Compound & Space group & Method & Result \\
\hline
NaMgCrCl6 & P-31c & r2SCAN+U & nearest neighbours (Cr–Cl) 2.37 Å; nearest neighbours (Mg–Cl) 2.49 Å; nearest neighbours (Na–Cl) 2.82 Å \\
Y4SiTe3 & Cmmm & r2SCAN+rVV10 & nearest neighbours (Y–Si) 2.83 Å; nearest neighbours (Y–Te) 3.05 Å \\
C30H22N2S6 & P-1 & r2SCAN+rVV10 & nearest neighbours (C–H) 1.08 Å; nearest neighbours (C–N) 1.36 Å; nearest neighbours (C–C) 1.37 Å; nearest neighbours (C–S) 1.65 Å \\
Sr6Pd5O15 & C2 & r2SCAN & nearest neighbours (Pd–O) 1.94 Å; nearest neighbours (Sr–O) 2.42 Å \\
CaAlCl5 & C2/c & r2SCAN+rVV10 & nearest neighbours (Al–Cl) 2.15 Å; nearest neighbours (Ca–Cl) 2.61 Å \\
Cs6BaI8 & R-3 & r2SCAN+rVV10 & nearest neighbours (Ba–I) 3.42 Å; nearest neighbours (Cs–I) 3.82 Å \\
(NH4)2MgF4 & P21/c & r2SCAN+rVV10 & nearest neighbours (N–H) 1.03 Å; nearest neighbours (H–F) 1.71 Å; nearest neighbours (Mg–F) 1.99 Å \\
BiAlGeO5 & C2/c & r2SCAN & nearest neighbours (Ge–O) 1.74 Å; nearest neighbours (Al–O) 1.84 Å; nearest neighbours (Bi–O) 2.14 Å \\
Eu6Mg7H26 & C2/m & r2SCAN & nearest neighbours (Mg–H) 1.87 Å; nearest neighbours (Eu–H) 2.36 Å \\
NaHS3 & P21 & r2SCAN & nearest neighbours (H–S) 1.41 Å; nearest neighbours (S–S) 2.07 Å; nearest neighbours (Na–S) 2.84 Å \\
Pb3O2(SO3) & Cmc21 & r2SCAN+rVV10 & nearest neighbours (S–O) 1.53 Å; nearest neighbours (Pb–O) 2.20 Å \\
Cr5As4 & I4/m & r2SCAN & nearest neighbours (Cr–As) 2.49 Å \\
PuTcB2 & Pnma & r2SCAN & nearest neighbours (B–B) 1.79 Å; nearest neighbours (Tc–B) 2.27 Å; nearest neighbours (Pu–B) 2.65 Å \\
InSnF4 & P-1 & r2SCAN & nearest neighbours (Sn–F) 1.97 Å; nearest neighbours (In–F) 2.33 Å \\
LaPd2PtGe & I4mm & r2SCAN & nearest neighbours (Pt–Ge) 2.43 Å; nearest neighbours (Pd–Ge) 2.47 Å; nearest neighbours (La–Pt) 3.06 Å \\
Mg7Zn3 & C2/m & r2SCAN & nearest neighbours (Mg–Zn) 2.73 Å \\